a-Ga-Zn-O (cation ratio Ga:Zn = 2:1), O atom (neighbours Ga at 1.86 Å (which has 4 O), Ga at 2.03 Å (4 O), Zn at 2.03 Å (5 O), Zn at 2.07 Å (5 O); 3.77 Å from the defect) at an O vacancy with one H 3.6 Å away (charge -1; as H on metal; the missing O was bonded to 2 Ga and 1 Zn; the metals nearest to the vacant site are Ga at 1.5 Å, Ga at 1.6 Å, Zn at 2.1 Å, Ga at 3.2 Å and Ga at 3.2 Å) by LAK ΔSCF on r2SCAN geometries (remark: not checked against measurements; a learned potential made the glass; metals trap two of the electrons; includes a lasting rearrangement of the glass; without the cell's charged background, about 0.2 eV higher per unit of positive charge) → core-level O 1s binding-energy shift (relative to its element's mean in the defect-free film) -0.39 eV
monoclinic HfO2(001) on amorphous SiO2, O atom (bonded to 1 H at 0.96 Å, 1 Si at 1.67 Å and 1 Hf at 2.43 Å; bonded to the added H; 1.0 Å into the amorphous SiO2 from the interface) at interstitial H (charge +1; 1.3 Å into the amorphous SiO2 from the interface) in a stack by PBEsol ΔSCF on HSE06 geometries (remark: atoms' shifts narrowly missed their lab check; one small model of the interface; includes this model's interface dipole) → core-level O 1s binding-energy shift (relative to the mean line inside the monoclinic HfO2 without the defect) 3.32 eV, initial-state part of the O 1s shift (relative to the mean line inside the monoclinic HfO2 without the defect) 1.68 eV, final-state (screening) part of the O 1s shift (relative to the mean line inside the monoclinic HfO2 without the defect) 1.64 eV
bare hexagonal La2O3(0001), O atom (bonded to C, and to La of the surface; accepting an H bond from O) of intact adsorbed hexafluoroacetylacetone (enol), coverage 0.83 per nm² by HSE06 ΔSCF on r2SCAN+rVV10 geometries (remark: not checked against measurements; a little less sure, as it converged slowly) → core-level O 1s binding-energy shift (relative to O bonded to C in gaseous Hhfac) -3.02 eV
baddeleyite (zirconium dioxide), complex of a titanium atom occupying a zirconium lattice site and a lanthanum atom occupying a zirconium lattice site, charge -1, atom: O with 3 Zr at 2.04 to 2.13 Å, 2.8 Å from the defect by PBEsol ΔSCF on r2SCAN geometries (remark: such values missed their lab check) → core-level O 1s binding-energy shift (relative to the same site in the perfect crystal) -0.79 eV, core-level O 1s binding-energy shift (relative to the mean over O's sites in the perfect crystal) -0.57 eV
amorphous HfO2 on monolayer WS2, O atom (bonded to 3 Hf at 2.00 to 2.30 Å; 3.5 Å from the defect's centre; 6.7 Å into the amorphous HfO2 from the interface) at an O vacancy (charge +2; 6.2 Å into the amorphous HfO2 from the interface) in a stack by PBEsol ΔSCF on HSE06+D3(BJ) geometries (remark: atoms' shifts narrowly missed their lab check; one small model of the interface; includes a wider rearrangement of the stack) → core-level O 1s binding-energy shift (relative to the mean line inside the amorphous HfO2 without the defect) 0.34 eV, initial-state part of the O 1s shift (relative to the mean line inside the amorphous HfO2 without the defect) 0.36 eV, final-state (screening) part of the O 1s shift (relative to the mean line inside the amorphous HfO2 without the defect) -0.02 eV
amorphous indium gallium zinc oxide with an atomic ratio of In:Ga:Zn = 1:1:2, O atom (neighbours Ga at 1.85 Å (which has 4 O), Zn at 1.90 Å (4 O), Ga at 1.93 Å (3 O); 3.07 Å from the defect) at an O vacancy (charge 0; the missing O was bonded to 1 Ga and 2 Zn; nearest metals Zn at 1.6 Å, Ga at 1.6 Å, Zn at 2.1 Å, Zn at 3.3 Å and Ga at 3.3 Å) by HSE06 ΔSCF on r2SCAN geometries (remark: not checked against measurements; a learned potential made the glass; includes a lasting rearrangement of the glass) → core-level O 1s binding-energy shift (relative to its element's mean in the defect-free film) -0.04 eV
a-Al₂O₃/a-InGaZn₄O₇ stack, O atom (bonded to 1 Al at 1.71 Å and 2 Zn at 1.90 to 1.93 Å; 4.3 Å from the defect's centre; 0.1 Å into the amorphous Al2O3 from the interface) at an O vacancy with 2 N in place of 2 O beside it (charge 0; 1.3 Å into the amorphous Al2O3 from the interface) in a stack by r2SCAN ΔSCF on HSE06 geometries (remark: atoms' shifts narrowly missed their lab check; one small model of the interface; includes a wider rearrangement of the stack; atoms move off their sites) → core-level O 1s binding-energy shift (relative to the mean line inside the amorphous Al2O3 without the defect) -1.05 eV
non-crystalline HfO₂ carrying 6.7 OH per nm² of surface, O atom (in C4H13HfN2O; bonded to H and Hf; accepting 2 H bonds from O) of the adsorbed product of the step O-Hf(NMe2)3* + H2O → O-Hf(NMe2)2(OH)* + HNMe2 (earlier: Hf(NMe2)4 binds at O-H and loses NMe2 as HNMe2), adsorbed at an areal density of 0.84/nm² by PBEsol ΔSCF on r2SCAN+rVV10 geometries (remark: not checked against measurements; one small patch, and a learned potential made the glass; the product may have lower forms) → core-level O 1s binding-energy shift (relative to O bonded to 2 H in gaseous H2O) -3.81 eV
a-Al₂O₃/a-SiO₂ stack, O atom (bonded to 2 Si at 1.57 to 1.78 Å with an angle of 152°; 2.3 Å from the defect's centre; 5.6 Å into the amorphous SiO2 from the interface) at interstitial H (charge -1; 4.5 Å into the amorphous SiO2 from the interface) in a stack by PBEsol ΔSCF on HSE06 geometries (remark: atoms' shifts narrowly missed their lab check; one small model of the interface; includes this model's interface dipole) → core-level O 1s binding-energy shift (relative to the mean line inside the amorphous Al2O3 without the defect) -2.11 eV, initial-state part of the O 1s shift (relative to the mean line inside the amorphous Al2O3 without the defect) -2.40 eV, final-state (screening) part of the O 1s shift (relative to the mean line inside the amorphous Al2O3 without the defect) 0.29 eV
clean (101̄0) surface of wurtzite ZnO, O atom (in C3H7O; bonded to C, and to 2 Zn of the surface) of the adsorbed product of the step Ti(OiPr)4 → Ti(OiPr)3* + OiPr*, adsorbed at an areal density of 0.75/nm² by r2SCAN ΔSCF on r2SCAN+rVV10 geometries (remark: not checked against measurements; the product may have lower forms) → core-level O 1s binding-energy shift (relative to O bonded to C and Ti in gaseous Ti(OiPr)4) -0.62 eV, initial-state part of the O 1s shift (relative to O bonded to C and Ti in gaseous Ti(OiPr)4) 0.43 eV, final-state (screening) part of the O 1s shift (relative to O bonded to C and Ti in gaseous Ti(OiPr)4) -1.05 eV
a-Ga-Zn-O (cation ratio Ga:Zn = 5:1), O atom (neighbours Ga at 1.91 Å (which has 5 O), Zn at 1.92 Å (5 O), Ga at 2.07 Å (5 O), Zn at 2.13 Å (5 O); 3.68 Å from the defect) at an O vacancy (charge 0; the missing O was bonded to 3 Ga; nearest metals Ga at 1.6 Å, Ga at 1.7 Å, Ga at 2.1 Å, Zn at 2.8 Å and Ga at 3.0 Å) by r2SCAN ΔSCF (remark: not checked against measurements; a learned potential made the glass) → core-level O 1s binding-energy shift (relative to its element's mean in the defect-free film) -1.16 eV
HZO (Pc, #7), complex of a titanium atom occupying a hafnium lattice site and a strontium atom occupying a hafnium lattice site, polar orthorhombic phase, Hf and Zr in alternate (001) planes, charge -2, atom: O with 1 Ti at 1.79 Å, 1 Zr at 2.20 Å and 1 Sr at 2.45 Å, 1.8 Å from the defect by PBEsol ΔSCF on r2SCAN geometries (remark: such values missed their lab check) → core-level O 1s binding-energy shift (relative to the same site in the perfect crystal) -0.37 eV, core-level O 1s binding-energy shift (relative to the mean over O's sites in the perfect crystal) -0.60 eV
a-Ga-Zn-O (cation ratio Ga:Zn = 1:5), O atom (neighbours Zn at 1.93 Å (which has 4 O), Zn at 1.94 Å (4 O), Zn at 1.95 Å (4 O), Zn at 1.97 Å (4 O)), pristine structure from quench run 7 by r2SCAN ΔSCF (remark: not checked against measurements; a learned potential made the glass) → core-level O 1s binding-energy shift (relative to its element's mean in the defect-free film) -0.01 eV
a-SiO₂ on a-InGaZnO₄ (model 2), O atom (bonded to 1 H at 0.97 Å, 2 In at 2.14 to 2.20 Å and 1 Zn at 2.21 Å; bonded to the added H; 0.6 Å into the amorphous InGaZnO4 from the interface) at a Ga vacancy with added H (charge -2; 1.1 Å into the amorphous InGaZnO4 from the interface) in a stack by HSE06 ΔSCF (remark: atoms' shifts narrowly missed their lab check; one small model of the interface; includes a wider rearrangement of the stack; atoms move off their sites) → core-level O 1s binding-energy shift (relative to the mean line inside the amorphous InGaZnO4 without the defect) 0.91 eV
a-In-Ga-O (cation ratio In:Ga = 2:1), O atom (of a hydroxyl; neighbours In at 2.19 Å (which has 6 O), In at 2.20 Å (6 O), In at 2.34 Å (4 O); H at 0.974 Å; 0.97 Å from the defect) at interstitial H (charge -1; as a hydroxyl; nearest metals In at 2.5 Å, Ga at 2.6 Å, In at 2.6 Å, In at 2.7 Å and In at 3.3 Å) by LAK ΔSCF on r2SCAN geometries (remark: a learned potential made the glass; metals trap two of the electrons, and in HSE06 such forms are almost never as stable as charge +1; without the cell's charged background, about 0.2 eV higher per unit of positive charge) → core-level O 1s binding-energy shift (relative to its element's mean in the defect-free film) 1.08 eV
a-In-Ga-O (cation ratio In:Ga = 1:5), O atom (neighbours Ga at 1.88 Å (which has 5 O), Ga at 1.92 Å (5 O), Ga at 1.92 Å (5 O)), pristine structure from quench run 7 by HSE06 ΔSCF on r2SCAN geometries (remark: not checked against measurements; a learned potential made the glass) → core-level O 1s binding-energy shift (relative to its element's mean in the defect-free film) -0.37 eV
SiO₂/Si(001) under 1.5% biaxial compressive strain, O atom (bonded to 2 Si at 1.65 to 1.66 Å with an angle of 137°; 2.9 Å from the defect's centre; 0.4 Å into the Si from the interface) at a Si vacancy (charge +1; spin moment 1 μB; 2.1 Å into the Si from the interface) in a stack by HSE06 ΔSCF (remark: atoms' shifts narrowly missed their lab check; one small model of the interface; the mean of any spin-split line; includes this model's interface dipole) → core-level O 1s binding-energy shift (relative to the mean line inside the amorphous SiO2 without the defect) -1.14 eV
a-HfO₂-coated MoS₂ monolayer, O atom (bonded to 1 H at 0.97 Å and 2 Hf at 2.10 to 2.19 Å; bonded to the added H; 1.0 Å into the amorphous HfO2 from the interface) at Cl on S's site with added H (charge +2; 0.6 Å into the monolayer MoS2 from the interface) in a stack by PBEsol ΔSCF on HSE06+D3(BJ) geometries (remark: atoms' shifts narrowly missed their lab check; one small model of the interface) → core-level O 1s binding-energy shift (relative to the same atom without the defect) 2.47 eV, initial-state part of the O 1s shift (relative to the same atom without the defect) 1.73 eV, final-state (screening) part of the O 1s shift (relative to the same atom without the defect) 0.74 eV
amorphous In-Ga-Zn oxide (In:Ga:Zn = 1:3:2), O atom (of a hydroxyl; neighbours Ga at 1.87 Å (which has 4 O), In at 2.20 Å (5 O); H at 0.975 Å; 0.97 Å from the defect) at interstitial H (charge +1; as a hydroxyl; nearest metals Ga at 2.4 Å, In at 2.6 Å, Ga at 2.7 Å, Zn at 2.9 Å and Ga at 3.2 Å) by r2SCAN ΔSCF (remark: a learned potential made the glass; without the cell's charged background, about 0.2 eV higher per unit of positive charge) → core-level O 1s binding-energy shift (relative to its element's mean in the defect-free film) 1.63 eV
amorphous In-Ga-Zn oxide (In:Ga:Zn = 1:1:4), O atom (of a hydroxyl; neighbours Zn at 2.05 Å (which has 4 O), Zn at 2.08 Å (4 O), In at 2.48 Å (5 O); H at 0.968 Å; 0.97 Å from the defect) at an O vacancy holding two H (charge +2; as one H on metal and a hydroxyl; the missing O was bonded to 1 In, 1 Ga and 2 Zn; nearest metals Ga at 1.9 Å, Zn at 2.0 Å, In at 2.6 Å, Ga at 3.3 Å and Zn at 3.5 Å) by LAK ΔSCF on r2SCAN geometries (remark: a learned potential made the glass; the structure isn't a minimum in HSE06; without the cell's charged background, about 0.2 eV higher per unit of positive charge) → core-level O 1s binding-energy shift (relative to its element's mean in the defect-free film) 2.07 eV
amorphous indium gallium zinc oxide with an atomic ratio of In:Ga:Zn = 2:1:3, O atom (neighbours Ga at 1.91 Å (which has 4 O), Zn at 1.96 Å (4 O), Zn at 2.04 Å (4 O), Zn at 2.07 Å (4 O); 2.21 Å from the defect) at an O vacancy (charge +2; the missing O was bonded to 2 Ga and 2 Zn; nearest metals Ga at 2.1 Å, Zn at 2.2 Å, Zn at 2.4 Å, Ga at 2.4 Å and Zn at 3.2 Å) by r2SCAN ΔSCF (remark: not checked against measurements; a learned potential made the glass; without the cell's charged background, about 0.2 eV higher per unit of positive charge) → core-level O 1s binding-energy shift (relative to its element's mean in the defect-free film) 0.41 eV
a-In-Zn-O (cation ratio In:Zn = 2:1), O atom (neighbours In at 2.08 Å (which has 6 O), In at 2.08 Å (6 O), In at 2.15 Å (6 O); 3.44 Å from the defect) at an O vacancy holding one H (charge +1; as H on metal; the missing O was bonded to 3 In; nearest metals In at 2.0 Å, In at 2.3 Å, In at 3.4 Å, In at 3.6 Å and In at 3.8 Å) by HSE06 ΔSCF on r2SCAN geometries (remark: not checked against measurements; a learned potential made the glass; without the cell's charged background, about 0.2 eV higher per unit of positive charge) → core-level O 1s binding-energy shift (relative to its element's mean in the defect-free film) -0.46 eV
TiN(001)/m-ZrO₂(010)/TiN(001) (+5.5 O/nm²), O atom (bonded to 3 Zr at 2.10 to 2.26 Å and 1 Y at 2.25 Å; bonded to the added Y; 4.5 Å into the monoclinic ZrO2(010) from the electrode's outer plane) at Y on Zr's site (2.9 Å into the monoclinic ZrO2(010) from the electrode's outer plane) in a stack by PBEsol ΔSCF on r2SCAN geometries (remark: atoms' shifts narrowly missed their lab check; one small model of the interface; the shift's zero is unsure by a few tenths of an eV) → core-level O 1s binding-energy shift (relative to the mean line 3 to 5.5 Å from the metal in the monoclinic ZrO2(010) without the defect) 0.20 eV, initial-state part of the O 1s shift (relative to the mean line 3 to 5.5 Å from the metal in the monoclinic ZrO2(010) without the defect) 0.08 eV, final-state (screening) part of the O 1s shift (relative to the mean line 3 to 5.5 Å from the metal in the monoclinic ZrO2(010) without the defect) 0.12 eV
rhombohedral LAO (R3̄c, #167), complex of a hydrogen interstitial and the aluminum vacancy, charge -2, atom: O with 1 Al at 1.81 Å and 4 La at 2.39 to 2.77 Å, 2.0 Å from the defect by PBEsol ΔSCF on r2SCAN geometries (remark: such values missed their lab check) → core-level O 1s binding-energy shift (relative to the perfect crystal) -1.05 eV
amorphous Hf0.5Zr0.5O2 on amorphous SiO2, O atom (bonded to 1 H at 0.97 Å, 1 Si at 1.70 Å and 1 Hf at 2.21 Å; bonded to the added H; 0.9 Å into the amorphous SiO2 from the interface) at interstitial H (charge +1; 1.7 Å into the amorphous SiO2 from the interface) in a stack by HSE06 ΔSCF (remark: atoms' shifts narrowly missed their lab check; one small model of the interface; includes this model's interface dipole) → core-level O 1s binding-energy shift (relative to the mean line inside the amorphous Hf0.5Zr0.5O2 without the defect) 3.63 eV
amorphous indium gallium zinc oxide with an atomic ratio of In:Ga:Zn = 3:1:1, O atom (of a hydroxyl; neighbours Zn at 2.02 Å (which has 4 O), In at 2.19 Å (6 O), In at 2.35 Å (6 O); H at 0.990 Å; 0.99 Å from the defect) at interstitial H (charge +1; as a hydroxyl; nearest metals Zn at 2.3 Å, In at 2.6 Å, In at 2.6 Å, In at 2.6 Å and In at 3.0 Å) by HSE06 ΔSCF on r2SCAN geometries (remark: a learned potential made the glass; the structure isn't a minimum in HSE06; includes a lasting rearrangement of the glass; without the cell's charged background, about 0.2 eV higher per unit of positive charge) → core-level O 1s binding-energy shift (relative to its element's mean in the defect-free film) 1.88 eV
amorphous In-Zn oxide (In:Zn = 1:2), O atom (neighbours Zn at 2.04 Å (which has 4 O), Zn at 2.09 Å (4 O), In at 2.11 Å (5 O), In at 2.15 Å (6 O)), defect-free, quenched sample 3 by HSE06 ΔSCF on r2SCAN geometries (remark: not checked against measurements; a learned potential made the glass) → core-level O 1s binding-energy shift (relative to its element's mean in the defect-free film) 0.10 eV
amorphous In-Ga oxide (In:Ga = 3:1), O atom (neighbours Ga at 1.94 Å (which has 5 O), In at 2.05 Å (6 O), In at 2.09 Å (6 O)), defect-free, quenched sample 7 by LAK ΔSCF on r2SCAN geometries (remark: not checked against measurements; a learned potential made the glass) → core-level O 1s binding-energy shift (relative to its element's mean in the defect-free film) -0.29 eV
(NH₂ + H)/AlN(101̄0) (one Al-NH₂ bond per top Al, one N-H bond per top N), O atom (in C5H7O2, which has no bond to the surface; bonded to C; accepting 3 H bonds from N; one of 2 alike) of reacted acetylacetone (enol) (split into C5H7O2 (with no bond to the surface) and H (on N)), adsorbed at an areal density of 1.08/nm² by HSE06 ΔSCF on r2SCAN+rVV10 geometries (remark: not checked against measurements; other products may be lower) → core-level O 1s binding-energy shift (relative to O bonded to C in gaseous Hacac) -2.35 eV
a-HfO₂/a-In₃GaZn₂O₈ stack, added O atom (bonded to 3 Hf at 2.08 to 2.27 Å; 2.7 Å into the amorphous HfO2 from the interface) at interstitial O (charge -2; 2.7 Å into the amorphous HfO2 from the interface) in a stack by HSE06 ΔSCF (remark: atoms' shifts narrowly missed their lab check; one small model of the interface; includes a wider rearrangement of the stack; atoms move off their sites) → core-level O 1s binding-energy shift (relative to the mean line inside the amorphous HfO2 without the defect) -0.52 eV
a-ZrO₂/a-Al₂O₃ stack, O atom (bonded to 3 Zr at 2.04 to 2.09 Å; 2.3 Å from the defect's centre; 4.2 Å into the amorphous ZrO2 from the interface) at interstitial H (charge -1; 2.0 Å into the amorphous ZrO2 from the interface) in a stack by HSE06 ΔSCF (remark: atoms' shifts narrowly missed their lab check; one small model of the interface) → core-level O 1s binding-energy shift (relative to the mean line inside the amorphous ZrO2 without the defect) -0.54 eV
HfO₂/SiO₂/Si₀.₇₅Ge₀.₂₅(001) (channel strained to Si), O atom (bonded to 2 Si at 1.64 to 1.65 Å with an angle of 137°; 2.6 Å from the defect's centre; 0.2 Å into the Si0.75Ge0.25 from the Si0.75Ge0.25/SiO2 interface at the channel's lower face) at interstitial H (charge +1; 1.4 Å into the amorphous SiO2 from the Si0.75Ge0.25/SiO2 interface at the channel's lower face) in a stack by r2SCAN ΔSCF on HSE06 geometries (remark: atoms' shifts narrowly missed their lab check; one small model of the interface; the alloy is an ordered stand-in; not converged with the cell's size) → core-level O 1s binding-energy shift (relative to the same atom without the defect) 0.11 eV